DFT results

At the transition-state theory on r²SCAN+rVV10 (no better than guessing on published processes) level, the initial uptake of tetraisopropoxohafnium with no inhibitor on clean Cu(111) vs. amorphous TiO2 with 4.1 OH/nm² (under 10 Pa of precursor) (remark: this method missed its lab check on sticking probabilities; first steps on ideal surfaces, not a film's selectivity; one patch of a glass that a learned potential made; this approach missed its lab check on selectivity; uptake on Cu(111) may be too high; uptake on TiO2 may be too high) shows a log10 of the ratio of the uptake rate on Cu(111) to that on TiO2 at 350 °C of 0.0.